Calculated properties

SrGeP2 in C2/c; HSE; computed least direct gap: 1.64 eV; computed band gap with spin-orbit coupling: 1.59 eV